First-principles data

| Compound | Symmetry | Case | Method | Result |
|---|---|---|---|---|
| cubic BaZrO3 | Pm-3m | -1% uniaxial strain along [111] | LDA | strain-induced change in total energy 1.070 meV per atom; uniaxial normal stress (compression negative) -2.403 GPa |
| orthorhombic hafnium cobalt nickel silicide (Hf₂CoNi₃Si₄) | C222 | biaxial ε∥ = -0.75%, (001) plane | SevenNet-0 (machine-learned potential) | strain-induced change in total energy 1.122 meV per atom; avg. in-plane stress (+ = tension) -1.767 GPa |
| ZrSn3S8 | R-3m | +1.5% biaxial strain in the (0001) plane | PET-OMat-S+D3(BJ) (machine-learned potential) | strain-induced change in total energy 3.183 meV per atom; avg. in-plane stress (+ = tension) 1.451 GPa |
| Al2SeS | P-6m2 | +1.6% biaxial strain in the (0001) plane | r²SCAN+D4 | strain-induced change in total energy 4.822 meV per atom; avg. in-plane stress (+ = tension) 2.050 GPa |
| cubic sodium lithium selenide (NaLiSe) | F4̄3m | biaxial ε∥ = -1.5%, (001) plane | PET-OMAD-S+D3(BJ) (machine-learned potential) | strain-induced change in total energy 1.875 meV per atom; avg. in-plane stress (+ = tension) -0.970 GPa |
| arsenopyrite-type cobalt diantimonide | - | uniaxial strain ε = +1.2% along [100] | SevenNet-0 (machine-learned potential) | strain-induced change in total energy 0.706 meV per atom; uniaxial normal stress (compression negative) 0.885 GPa |
| orthorhombic indium lead phosphide (In₂PbP₂) | Cmcm | uniaxial strain ε = -0.8% along [100] | PBE | strain-induced change in total energy 0.621 meV per atom; uniaxial normal stress (compression negative) -0.880 GPa |
| trigonal Sn₂S₃Se | P3m1 | strained +2.25% in shear between [112̄0] and [11̄00] | MACE-MPA-0+D3(BJ) (machine-learned potential) | strain-induced change in total energy 1.515 meV per atom; shear stress component 0.923 GPa |
| tetragonal cadmium zinc telluride (CdZnTe₂) | P4̄m2 | uniaxial strain ε = -1.5% along [100] | bond-order (force field) | strain-induced change in total energy 0.849 meV per atom; uniaxial normal stress (compression negative) -0.593 GPa |
| HfSe2 | - | sheet, +0.8% biaxial strain in its plane | SevenNet-0+D3(BJ) (machine-learned potential) | strain-induced change in total energy 1.077 meV per atom; mean in-plane 2D stress (positive = tensile) 0.531 N/m |
| tetragonal strontium zirconium niobium oxide (Sr₂ZrNbO₆) | I4/m | biaxial ε∥ = -1.2%, (100) plane | CHGNet 0.3.0 (machine-learned potential) | strain-induced change in total energy 2.241 meV per atom; avg. in-plane stress (+ = tension) -2.206 GPa |
| high quartz (silica) | - | biaxial ε∥ = +1.5%, (0001) plane | PBEsol | strain-induced change in total energy 2.675 meV per atom; avg. in-plane stress (+ = tension) 2.119 GPa |